Computed values

## amorphous GaZnO_x (Ga/Zn = 5/1), Ga atom (neighbours O at 1.82, 1.82, 1.82 and 1.95 Å; nearest metal Ga at 3.00 Å; 2.41 Å from the defect) at interstitial H (charge +1; as a hydroxyl; nearest metals Ga at 2.4 Å, Ga at 2.4 Å, Ga at 2.4 Å, Ga at 2.5 Å and Ga at 2.9 Å)
HSE06 on r2SCAN geometries results
remark: such values missed their lab check; a learned potential made the glass
C_Q(⁷¹Ga): 29.1 MHz
asymmetry η<sub>Q</sub> of the quadrupole coupling tensor: 0.61

## amorphous phase of In-Ga-Zn-O with 1:2:1 cation stoichiometry, Ga atom (bonded to 5 O; 2.79 Å from the defect) at an O vacancy (charge +2; the missing O was bonded to 1 In, 1 Ga and 1 Zn; nearest metals Zn at 2.4 Å, Ga at 2.8 Å, In at 2.9 Å, Ga at 3.1 Å and Ga at 3.2 Å)
LAK on r2SCAN geometries results
remark: such values missed their lab check; a learned potential made the glass
C_Q(⁷¹Ga): 27.6 MHz

## amorphous InGaO_x (In/Ga = 1/1), Ga atom (bonded to 4 O at 1.83 to 1.92 Å) (the lower in coupling of 2 such), quenched sample no. 7, free of defects
r2SCAN with semicore states results
remark: such values missed their lab check; a learned potential made the glass
C_Q(⁷¹Ga): 17.3 MHz

## amorphous InGaO_x (In/Ga = 2/1), Ga atom (bonded to 5 O; 2.49 Å from the defect) at interstitial H (charge +1; as a hydroxyl; nearest metals Ga at 2.5 Å, In at 2.7 Å, In at 2.8 Å, Ga at 3.1 Å and In at 3.1 Å)
LAK on r2SCAN geometries results
remark: such values missed their lab check; a learned potential made the glass; includes a lasting rearrangement of the glass; the sign means little, as η is near 1
C_Q(⁷¹Ga): 14.3 MHz

## amorphous In-Ga oxide (In:Ga = 1:5), Ga atom (bonded to 4 O at 1.83 to 1.94 Å), defect-free, quenched sample 5
LAK on r2SCAN geometries results
remark: such values missed their lab check; a learned potential made the glass
C_Q(⁷¹Ga): 19.8 MHz

## amorphous phase of In-Ga-Zn-O with 1:4:1 cation stoichiometry, Ga atom (bonded to 4 O; 3.74 Å from the defect) at an O vacancy (charge 0; the missing O was bonded to 1 In, 1 Ga and 1 Zn; nearest metals Ga at 1.5 Å, In at 1.6 Å, Zn at 2.2 Å, Ga at 3.3 Å and Ga at 3.6 Å)
r²SCAN results
remark: such values missed their lab check; a learned potential made the glass
C_Q(⁷¹Ga): 15.9 MHz
asymmetry η<sub>Q</sub> of the quadrupole coupling tensor: 0.44

## Ga<sub>2</sub>O<sub>3</sub> with an amorphous structure, Ga atom (bonded to 4 O; 2.63 Å from the defect) at interstitial H (charge -1; as H on metal; nearest metals Ga at 1.5 Å, Ga at 2.6 Å, Ga at 2.6 Å, Ga at 2.7 Å and Ga at 3.4 Å)
r²SCAN results
remark: such values missed their lab check; a learned potential made the glass; usually not the lowest form at this charge
C_Q(⁷¹Ga): -17.3 MHz
asymmetry η<sub>Q</sub> of the quadrupole coupling tensor: 0.77

## amorphous Ga-Zn oxide (Ga:Zn = 2:1), Ga atom (bonded to 4 O at 1.80 to 1.87 Å), defect-free, quenched sample 5
r2SCAN with semicore states results
remark: such values missed their lab check; a learned potential made the glass
C_Q(⁷¹Ga): -15.3 MHz

## amorphous In-Ga-Zn oxide (In:Ga:Zn = 3:2:1), Ga atom (bonded to 4 O at 1.82 to 1.87 Å) (the higher in coupling of 2 such), defect-free, quenched sample 6
r2SCAN with semicore states results
remark: such values missed their lab check; a learned potential made the glass
C_Q(⁷¹Ga): 21.8 MHz

## amorphous InGaO_x (In/Ga = 1/2), Ga atom (bonded to 4 O; to 5 O without the defect; 2.61 Å from the defect) at interstitial H (charge -1; as a hydroxyl; nearest metals Ga at 2.4 Å, Ga at 2.5 Å, Ga at 2.6 Å, Ga at 2.6 Å and In at 2.8 Å)
LAK on r2SCAN geometries results
remark: such values missed their lab check; a learned potential made the glass; metals trap two of the electrons, and in HSE06 such forms are almost never as stable as charge +1; includes a lasting rearrangement of the glass
C_Q(⁷¹Ga): -13.5 MHz

## amorphous phase of InGaZnO<sub>4</sub> (3 K/ps quench), Ga atom (with a share of the trapped electrons; neighbours O at 1.94, 1.98, 2.07 and 2.25 Å; nearest metal Zn at 2.53 Å; 1.91 Å from the defect) at an O vacancy holding one H (charge -1; as H on metal; the missing O was bonded to 1 In, 1 Ga and 2 Zn; nearest metals Zn at 1.3 Å, Ga at 1.9 Å, Zn at 1.9 Å, In at 2.6 Å and Ga at 3.2 Å)
HSE06 on r2SCAN geometries results
remark: such values missed their lab check; a learned potential made the glass; it may ionize in a larger cell; metals trap two of the electrons, and in HSE06 such forms are almost never as stable as charge +1
C_Q(⁷¹Ga): -19.6 MHz
asymmetry η<sub>Q</sub> of the quadrupole coupling tensor: 0.51

## amorphous Ga-Zn oxide (Ga:Zn = 1:2), Ga atom (bonded to 5 O; 3.96 Å from the defect) at an O vacancy (charge +2; the missing O was bonded to 4 Zn; nearest metals Zn at 2.2 Å, Zn at 2.6 Å, Zn at 2.8 Å, Ga at 3.1 Å and Zn at 3.3 Å)
LAK on r2SCAN geometries results
remark: such values missed their lab check; a learned potential made the glass; includes a lasting rearrangement of the glass
C_Q(⁷¹Ga): -12.1 MHz